Simulation summary

Task: estimate the r²SCAN result for zircon-type calcium chromate.
Answer: distance between the nearest chromium and oxygen atoms 1.64 Å and distance between the nearest calcium and oxygen atoms 2.38 Å

Task: estimate the r²SCAN result for AlBa4SbO8 [#65].
Answer: distance between the nearest aluminum and oxygen atoms 1.90 Å, distance between the nearest antimony and oxygen atoms 2.00 Å and distance between the nearest barium and oxygen atoms 2.71 Å

Task: estimate the r2SCAN+rVV10 result for Sn(SO4)2·2H2O [#14].
Answer: distance between the nearest hydrogen and oxygen atoms 1.00 Å, distance between the nearest sulfur and oxygen atoms 1.45 Å and distance between the nearest tin and oxygen atoms 2.04 Å

Task: estimate the r²SCAN result for AgAsSe [P21].
Answer: distance between the nearest arsenic and selenium atoms 2.42 Å and distance between the nearest silver and selenium atoms 2.57 Å

Task: estimate the r2SCAN+U result for NiCaF6 [#148].
Answer: distance between the nearest nickel and fluorine atoms 1.77 Å and distance between the nearest calcium and fluorine atoms 2.28 Å

Q: What does r²SCAN give for lanthanum gadolinium oxide [#62]?
A: The distance between the nearest gadolinium and oxygen atoms is 2.28 Å and the distance between the nearest lanthanum and oxygen atoms is 2.36 Å.

Q: What does r2SCAN+rVV10 give for InGeSe3 [#162]?
A: The distance between the nearest germanium and selenium atoms is 2.36 Å and the distance between the nearest indium and selenium atoms is 2.80 Å.

Q: What does r²SCAN give for Pd2Y2O7 [#227]?
A: The distance between the nearest palladium and oxygen atoms is 2.00 Å and the distance between the nearest yttrium and oxygen atoms is 2.20 Å.